gas-phase ion-pair formation e⁻ + MgH(iPr) → Mg(iPr)⁺ + H⁻ + e⁻ by ωB97M-V//ωB97X-D3(BJ) (remark: not checked against measurements) -> 0 K thermochemical threshold energy 8.46 eV
In-doped stepped Mo(321) (one dopant atom on the Mo site 0.7 Å below the surface) by r2SCAN+rVV10 on rescaled rev-vdW-DF2 geometries (remark: the same calculation in rev-vdW-DF2 missed its lab check on pure metals; run without spin, though it may be magnetic) -> E_form(In_Mo) with respect to InH₃(g) − 3/2 H₂(g) and solid Mo -3.18 eV, segregation energy E_seg with respect to the same type of site at a depth of 4.0 Å (negative if this site is favoured) -2.02 eV
wurtzite AlN (space group P63mc), interstitial H next to interstitial N, charge -1, spin 1/2, about Cs symmetry, nucleus: Al with 5 N at 1.92 to 1.99 Å, 1.94 Å from the atom with the most spin, mean of 2 alike by DD-PBE0 on HSE06 geometries (remark: this charge is never the stable one) -> ²⁷Al CQ 4.07 MHz, Voronoi spin population of the atom 0.003 electrons
gas-phase reaction NbCl5 + SiH4 → NbHCl4 + SiH3Cl by ωB97M-V//PBE0-D3(BJ) (remark: not checked against measurements) -> 298 K reaction enthalpy 12.1 kJ mol⁻¹, Gibbs free energy of reaction at 298 K and 1 bar 4 kJ mol⁻¹, Gibbs free energy of reaction at 500 K and 1 bar -2 kJ mol⁻¹, Gibbs free energy of reaction at 700 K and 1 bar -9 kJ mol⁻¹
Y₂CH₂ (space group P3̄m1), r2SCAN structure by HSE (remark: its Fermi surface is small, so slight doping could change this greatly) -> ballistic conductance per unit area across the (0001) plane 0.0277 ×10¹⁵ S/m², ballistic conductance per unit area across the (101̄0) plane 0.0225 ×10¹⁵ S/m², ballistic conductance per unit area across the (112̄0) plane 0.0225 ×10¹⁵ S/m², ballistic conductance per unit area across the (101̄1) plane 0.0230 ×10¹⁵ S/m²
nonpolar orthorhombic Pbcn polymorph of HfO₂, clamped to the polar phase's (001) plane at 0% biaxial strain, in its own lowest orientation by HSE06 on r2SCAN+rVV10 geometries (remark: not checked against measurements) -> highest occupied energy level vs. that of the ferroelectric Pca2_1 film, aligned on the anions -0.32 eV, E_CBM − E_CBM(polar Pca21 film), aligned at the anions -0.02 eV
α-quartz SiO2(0001) with 9.7 F per nm², etch step (*O)2SiF2 + HF(g) + HF(g) → (*O)SiF3 + *OH + HF(g) (HF breaking the Si-O back bond, with a second HF as the proton's relay), 1.44 nm² cell by HSE06-D3(BJ)//r2SCAN+rVV10 with a CCSD(T) cluster correction (remark: not checked against measurements) -> energy change on co-adsorbing the two unreacted molecules (negative means bound) -0.47 eV, reaction energy from separated reactants to separated products 0.03 eV, reaction energy from separated reactants to adsorbed products -0.20 eV
W(001)/orthorhombic Hf₀.₅Zr₀.₅O₂/W(001) stack with 6.0 extra O atoms per nm², Hf atom (bonded to 7 O at 2.09 to 2.27 Å; 2.3 Å from the defect's centre; 2.8 Å into the orthorhombic Hf0.5Zr0.5O2 from the electrode's outer plane that the polarization points away from) at an O vacancy (3.9 Å into the orthorhombic Hf0.5Zr0.5O2 from the electrode's outer plane that the polarization points away from) in a stack by LAK ΔSCF on r2SCAN geometries (remark: atoms' shifts narrowly missed their lab check; one small model of the interface; the stack has a lower, rebuilt form; includes a wider rearrangement of the stack; a final state screened by an electron from the metal, up to 1 eV under the poorly screened one; the shift's zero is unsure by a few tenths of an eV; the frozen core made Hf's shifts 21% too large in test molecules) -> core-level Hf 4f binding-energy shift (relative to the mean line 3 to 5.5 Å from the metal in the orthorhombic Hf0.5Zr0.5O2 without the defect) -0.13 eV
amorphous In-Ga-Zn oxide (In:Ga:Zn = 10:1:1), O atom (neighbours Ga at 1.88 Å (which has 4 O), In at 2.09 Å (5 O), In at 2.18 Å (5 O), In at 2.58 Å (6 O); 2.48 Å from the defect) at an O vacancy (charge +2; the missing O was bonded to 3 In; nearest metals In at 2.3 Å, In at 2.3 Å, In at 2.5 Å, In at 3.1 Å and In at 3.2 Å), 1 eV broadening, energy scale calibrated to ZnO's measured peak by r2SCAN with half a core hole (remark: such values missed their lab check; a learned potential made the glass) -> leading-edge position of the O K-edge XAS at σ_abs = 0.25 Mb 531.56 eV, center of gravity of the O K-edge absorption from 528 to 548 eV 538.66 eV, photon energy of the 1st of 3 absorption maxima at the oxygen K edge 534.3 eV, photon energy of O K-edge absorption peak 2 of 3 537.6 eV, energy of the 3rd of 3 absorption maxima at the oxygen K edge 545.8 eV
CH₃F adspecies on the Si-terminated (011) surface of IrSi (cell axes b < a < c) by r2SCAN+rVV10//rev-vdW-DF2 (remark: the same calculation in rev-vdW-DF2 missed its lab check) -> chemisorption or physisorption energy (negative if bound) -0.45 eV, E_form (ref. CH₄(g), HF(g), H₂(g)) 0.75 eV
SiH3(NMe2) adsorbed on amorphous InGaZnO4 with 6.9 OH per nm², coverage 0.86 per nm², intact by r2SCAN+rVV10 (remark: partly dissociated, with a bond stretched by over 18%; one small patch, and a learned potential made the glass; the surface is metastable, as it has a lower form) -> shortest bond from adsorbate N to surface Ga 1.95 angstrom, shortest bond from adsorbate Si to surface O 1.72 angstrom, largest change in d(Si–N) from the free to the adsorbed molecule 0.353 angstrom, largest change in d(Si–H) from the free to the adsorbed molecule 0.071 angstrom, largest change in d(C–N) from the free to the adsorbed molecule 0.021 angstrom
gaseous Sc(OMe)3, name: trimethoxoscandium by binary-encounter-Bethe (BEB) theory on Hartree-Fock orbitals with an ωB97M-V threshold (remark: not checked against measurements; Hartree-Fock's electronic state may differ from DFT's) -> electron-impact ionisation rate coefficient for Maxwellian electrons at kT = 2 eV 2.9e-16 m³/s, electron-impact ionisation rate coefficient for Maxwellian electrons at kT = 3 eV 2.6e-15 m³/s, electron-impact ionisation rate coefficient for Maxwellian electrons at kT = 5 eV 1.8e-14 m³/s, electron-impact ionisation rate coefficient for Maxwellian electrons at kT = 10 eV 1e-13 m³/s
MoP (space group P6̄m2), substrate-free layer, 0.8 nm thick, parallel to the (0001) plane, 5 atomic layers, both faces Mo-terminated by PBEsol on rescaled r2SCAN geometries (remark: functionals differ widely on its moments) -> highest atom-resolved magnetic moment 0.00 Bohr magnetons
cubic BAs, Ta substitutional on B (Ta_B) by r2SCAN with HSE06 band edges (remark: spin-orbit coupling matters here, and is left out; less sure for a partly filled d or f shell; a charge may not be stable) -> double donor level (+2/+1) above Ev 0.20 eV, double donor level (+2/+1) below Ec 1.63 eV, double acceptor level (−1/−2) above Ev 1.82 eV, double acceptor level (−1/−2) below Ec 0.01 eV
fluorine-doped silicate glass (SiOF) with 7 at% F (Si₃₆F₈O₆₈ supercell), reaction Si-O + H2 → Si-H + H-O of one molecule with one Si-O bond, at one 1.62 Å bond picked as typical, with the attacked Si bonded to 4 O, and the leaving O to 2 Si at an angle of 150° to the bond by r2SCAN on r2SCAN+rVV10 geometries (remark: barely checked against measurements; the glass is a bond-switching model; probably about 0.2 eV too low, to judge by coupled cluster on molecules) -> TS energy (relative to the isolated molecule and bare glass) 2.73 eV, Ea (from the molecule's lowest state next to the bond) 2.78 eV
free-standing (001) slab of polar orthorhombic (Pca21) Hf₀.₅Zr₀.₅O₂ with 6 cation layers, polar axis c, Hf and Zr in alternate planes, with 4 H2O taken up on each face per 26 Å² cell, faces named by its polarization as cut by HSE06 on r2SCAN+rVV10 geometries (remark: not checked against measurements; the film left that phase as it relaxed, and what it became depends on the search; some molecules are loosely bound and turn easily; sensitive to the arrangement of H; the k-mesh can miss a band edge) -> ionisation energy of the positively polarised face 5.95 eV, ionization energy (IE) at the face with negative polarization charge 5.94 eV, electron affinity of the positive polar surface 1.07 eV, electron affinity (negative polarization face) 1.06 eV, theoretical bandgap (counting any surface states) 4.88 eV